DFT results

PBE0-D3(BJ)//ωB97X-D3(BJ) gives gaseous [MgF2]2 (name: magnesium difluoride dimer) (remark: not checked against measurements) an IP_ad of 11.81 eV, a vertical electron affinity (VEA) of 0.68 eV, an adiabatic electron affinity EA_ad (anion undergoes rearrangement) of 1.45 eV and a vertical detachment energy (VDE) of the structurally rearranged anion of 2.48 eV. ωB97M-V//ωB97X-D3(BJ) predicts that the MoFCl₄⁻ + F dissociation channel of isolated MoF₂Cl₄⁻ (remark: not checked against measurements; far from the other functionals) has a fragmentation energy at 0 K of 3.63 eV. DFT (PBEsol) gives AlN (wurtzite), Gd content 33.3% of cation sites ((0001) film, -3% biaxial strain, one Al₃₂Gd₁₆N₄₈ SQS, single-domain) (remark: the same calculation in r2SCAN+rVV10 missed its lab check) an effective piezoelectric coefficient d33,f of a clamped film along the film normal of 3.99 pm/V. RPBE//r²SCAN+rVV10 gives the reaction SiH3(g) + H* → SiH4(g) (abstraction by a radical) at a surface C atom at a step's edge on H-covered 4H-SiC(0001) with bilayer steps (2.62 nm² cell) (remark: not checked against measurements) an adsorption energy of the reactant before it reacts (negative values mean binding) of 0.08 eV, an overall reaction energy, from separated reactants to separated products of 0.37 eV, a reaction energy ΔE, separated reactants → adsorbed products (before desorption) of 0.49 eV and a desorption energy E_des (gaseous product) of -0.12 eV. B2GP-PLYP-D3(BJ)//ωB97X-D3(BJ) gives the gas-phase dissociative electron attachment e⁻ + PH(OH) → PH⁻ + OH (remark: not checked against measurements) a 0 K thermochemical threshold energy of 2.84 eV. r²SCAN+rVV10 gives one Hf atom on a free-standing trigonal-prismatic (1H) WS₂ monolayer lacking one S atom in the upper face and the S atom directly beneath it (remark: this method missed its lab check) an adsorption energy at the most stable site, relative to the isolated atom (positive = bound) of 5.87 eV, an E_TS − E_free atom for penetration through the sheet of -0.61 eV, a lowest-energy-site energy with respect to bulk hafnium of 0.82 eV, a saddle-point energy for Hf permeation through the sheet, relative to bulk Hf of 6.08 eV, an energy of the most strongly bound site measured from the adatom state on the pristine sheet of -3.70 eV and a saddle-point energy for permeation through the sheet, relative to an adatom on the pristine sheet of 1.56 eV. HSE06 on r²SCAN geometries gives a Ga atom (with a share of the trapped electrons; neighbours O at 1.82, 1.83 and 1.91 Å; nearest metal Ga at 2.48 Å; 3.33 Å from the defect) at an O vacancy holding one H (charge -1; as H on metal; the missing O was bonded to 1 In, 1 Ga and 1 Zn; nearest metals Zn at 1.9 Å, In at 2.2 Å, Ga at 2.4 Å, Ga at 3.0 Å and Ga at 3.4 Å) in amorphous In-Ga-Zn oxide (In:Ga:Zn = 2:1:1) (remark: such values missed their lab check; a learned potential made the glass; metals trap two of the electrons, and in HSE06 such forms are almost never as stable as charge +1; includes a lasting rearrangement of the glass; the sign means little, as η is near 1) a nuclear quadrupole coupling constant C_Q of ⁷¹Ga of -16.1 MHz and an EFG tensor asymmetry of 0.86. r²SCAN + one-dimensional multiphonon theory with HSE06 coupling gives interstitial Co in monoclinic HfO2 in P21/c (net spin 1 μB at charge 0 and 0 μB at charge -1) (remark: such values missed their lab check badly, and real capture can be far faster) a σ_n (direct multiphonon, 300 K, q = 0) of 7e-16 cm². r²SCAN+rVV10//rev-vdW-DF2 predicts that hydrogen transfer from adsorbed Ta(NH)I₄ to the N-terminated ε-TaN(10-11) surface to form adsorbed TaNI₄ (remark: this method puts whole depositions too far uphill) has a ΔE_rxn (species adsorbed separately) of -0.92 eV. rev-vdW-DF2 gives V4Al23 in P63/mmc a shortest Al-Al interatomic distance of 2.728 Å, a minimum Al-V distance of 2.524 Å and a shortest V-V interatomic distance of 2.639 Å. r²SCAN+rVV10 predicts that one Fe atom on a free-standing trigonal-prismatic (1H) MoTe₂ monolayer lacking one Te atom in the upper face and the Te atom directly beneath it (at its adsorption site) has a net Bader charge of Fe of 0.24 e, a m_Hirshfeld(Fe) of 3.00 μB, a net spin magnetization of 2 μB and a minimum Fe–Mo distance of 2.45 Å. HISS + transition-state theory with a kT/h prefactor gives an N dangling bond (backed by two Si) near the interface of Si₃N₄ on Si(001) (0.1 Å into the amorphous Si3N4 from interface 1, total charge 0, reaction: N• + H2 → N-H + H) (remark: one path at one site in one model; the released atom ends up bonded, not free; a carrier stays in the bands, so the reacting atoms have another charge; not checked against measurements) a common logarithm of the forward rate coefficient in s⁻¹, with zero-point correction, at 125 °C of 4.4, a common logarithm of the forward rate coefficient in s⁻¹, with zero-point correction, at 400 °C of 8.1, a log10 k_−1 (k_−1 in s⁻¹, reverse step, ZPE-corrected) at 125 °C of -4.4 and a log10 k_−1 (k_−1 in s⁻¹, reverse step, ZPE-corrected) at 400 °C of 2.9. transition-state theory on HSE06-D3(BJ)//r²SCAN+rVV10 gives (1,3-cyclohexadiene)(p-cymene)ruthenium adsorbed on a full inhibitor layer of bis(dimethylamino)dimethylsilane (bound by SiMe2(NMe2)2 + H* → SiC4H12N* + C2H7N; 0.7 per nm²) on methyl-terminated amorphous SiO₂ with residual OH (2.8 Si-CH₃ and 1.4 OH per nm²), a model of SiOCH (1.45 nm² slab cell, gas phase at 10 Pa) (remark: not checked against measurements; one patch of a glass that a learned potential made; the slab may have a lower form; with estimated vibrations) a log10 θ_eq of the intact molecule at 250 °C, neglecting reactions of -6.9. LAK ΔSCF on r²SCAN geometries predicts that an O atom (bonded to 1 Al at 1.85 Å and 3 Zr at 2.27 to 2.29 Å; bonded to the added Al; 4.4 Å into the monoclinic ZrO2(010) from the electrode's outer plane) at Al on Zr's site (3.4 Å into the monoclinic ZrO2(010) from the electrode's outer plane) in a stack of m-ZrO₂(010) with TiN(001) top and bottom electrodes and 5.5 additional O atoms per nm² (remark: atoms' shifts narrowly missed their lab check; one small model of the interface; includes a wider rearrangement of the stack; atoms move off their sites; the shift's zero is unsure by a few tenths of an eV) has a binding-energy shift of the O 1s photoelectron line from its mean position in defect-free m-ZrO₂(010) at 3–5.5 Å from the metal of 0.46 eV. r²SCAN+rVV10//rev-vdW-DF2 gives Pt(CH₃)₂(CO)₂ adsorbate on PtSi(011) with Si termination, indexed with axes b < a < c (remark: the same calculation in rev-vdW-DF2 missed its lab check) an adsorption energy E_ads (negative = bound) of -1.64 eV and a formation energy referenced to solid Pt and gas-phase CH₄, H₂O and H₂ of 5.37 eV. r²SCAN+rVV10 predicts that the reaction Si-O + HCl → Si-Cl + H-O of one molecule with one Si-O bond in OSG (SiCOH) with one methyl group per Si atom (modeled as Si₂₂C₂₂O₃₃H₆₆) (at one 1.64 Å bond picked for a low transition state, with the attacked Si bonded to O at 1.61, O at 1.64, O at 1.64 and C at 1.84 Å, and the leaving O to 2 Si at an angle of 127° to the bond) (remark: barely checked against measurements; the glass is a bond-switching model; probably about 0.2 eV too low, to judge by coupled cluster on molecules) has a saddle-point energy (isolated molecule + pristine glass taken as zero) of 0.92 eV and an activation energy relative to the molecule's lowest-energy state next to the bond of 1.41 eV. scalar-relativistic CCSD(T) gives the Ti + Zr system (two neutral atoms in free space) (lowest state found, referenced to the free atoms) (remark: not checked against measurements; less sure, as one determinant describes the pair poorly) an interaction energy at a separation of 1.6 Å of 3.876 eV and an interaction energy at a separation of 2 Å of -1.304 eV. r2SCAN meta-GGA gives a Sb-for-Zn substitution in wurtzite OZn (in the q = +3 charge state) (remark: such values missed their lab check) an initial-state O 1s core-level binding-energy shift relative to the perfect crystal, averaged over 3 atoms 1.9 Å from the defect center of 2.41 eV, an initial-state O 1s core-level shift ΔE_B with respect to the perfect crystal for the atom at 2.0 Å from the defect centre of 2.30 eV and an initial-state O 1s core-level shift ΔE_B with respect to the perfect crystal for the atom at 2.1 Å from the defect centre of 2.11 eV. PBEsol (partly with r²SCAN force constants) + T-matrix and Boltzmann transport gives interstitial P in cubic BAs in F-43m (charge -1, no free-carrier scattering, 1e20 defects/cm³) (remark: the same calculation in r2SCAN missed its lab check on dopants that give free carriers; from a small supercell, whose images affect the defect strongly) a mean phonon-defect scattering rate τ⁻¹ at 1.5 THz from the force-constant perturbation V_K alone of 0.49 ns⁻¹, a mean phonon-defect scattering rate τ⁻¹ at 2 THz from the force-constant perturbation V_K alone of 1.9 ns⁻¹, a mean phonon-defect scattering rate τ⁻¹ at 3 THz from the force-constant perturbation V_K alone of 27 ns⁻¹, a mean phonon-defect scattering rate τ⁻¹ at 4 THz from the force-constant perturbation V_K alone of 91 ns⁻¹, a mean phonon-defect scattering rate τ⁻¹ at 6 THz from the force-constant perturbation V_K alone of 74 ns⁻¹ and a mean phonon-defect scattering rate τ⁻¹ at 8 THz from the force-constant perturbation V_K alone of 76 ns⁻¹. transition-state theory on HSE06-D3(BJ)//r²SCAN+rVV10 with a ωB97M-V cluster correction predicts that the etch step (*Ge)(*GeH)(*Si)Si(OH) + HF(g) → (*Ge)(*GeH)(*Si)SiF + H2O(g) (HF replacing OH) on OH/H-terminated Si₀.₅Ge₀.₅(100) (OH on Si and H on Ge in each dimer, alternating sides of the row) (central Si, starting bonds to O/Si/Ge/Ge = 1.66/2.36/2.40/2.47 Å, dissociation of the 1.66 Å bond, 1.22 nm² per cell) (remark: r2SCAN+rVV10 missed its lab check on barriers; one random arrangement of the alloy) has a base-10 logarithm of the reaction rate in s⁻¹ per unoccupied site, starting from the gaseous reactant at 1 Torr and 25 °C of -7.3, a base-10 logarithm of the reaction rate in s⁻¹ per unoccupied site, starting from the gaseous reactant at 1 Torr and 250 °C of -3.2, a base-10 logarithm of the reaction rate in s⁻¹ per unoccupied site, starting from the gaseous reactant at 1 Torr and 600 °C of -1.0, a log10 of the rate constant in s⁻¹ for reaction from the adsorbed state at 25 °C of -7.0, a log10 of the rate constant in s⁻¹ for reaction from the adsorbed state at 250 °C of 1.3 and a log10 of the rate constant in s⁻¹ for reaction from the adsorbed state at 600 °C of 5.6. r2SCAN meta-GGA predicts that Sc on Al's site paired with interstitial Al in ScAl in Pm-3m (lowest such form found) has an Ω_rel (supercell size: 108 sites) of 41.4 Å³, a Q_Bader(Sc), antisite of 1.13 e and a Bader charge of the Al interstitial of -0.98 e. DD-RSH-CAM predicts that substitutional Ru in C in Fd-3m, No. 227 has a full width at half maximum of the emission band at 300 K for hole capture at charge -1 of 0.43 eV. r²SCAN-D4//ωB97X-D3(BJ) gives the gas-phase dissociation 1,3-C4F6 → CF2CFCCF2 + F (parent molecule: hexafluoro-1,3-butadiene) (remark: not checked against measurements) a bond dissociation energy D_0 of 4.37 eV. transition-state theory on HSE06-D3(BJ)//r²SCAN+rVV10 gives the reaction O-H* + MoCl5 → O-MoCl4* + HCl at a full inhibitor layer of acetic acid (bound by AcOH + OH* → C2H3O2* + H2O; 5.4 per nm²), less one molecule per cell, on amorphous Al₂O₃ surface with an OH density of 7.2 nm⁻² (1.11 nm² slab cell, gas phase at 10 Pa) (remark: not checked against measurements; a surface atom is drawn up, over an unknown barrier; from a constrained structure, not a true saddle; one patch of a glass that a learned potential made; the reference layer relaxed to a lower form; the slab has a lower form; the top may be a constrained point on the way into the layer; with estimated vibrations) an Arrhenius parameter E_a for the rate constant from the adsorbed state at 400 °C of 2.52 eV, a log10 of the surface reaction rate constant relative to the adsorbed state, k in s⁻¹, T = 400 °C of -5.7, a lg(k_rev/s⁻¹), T = 400 °C of -1.5 and a log10 of the reactive sticking probability at 400 °C of -15.9.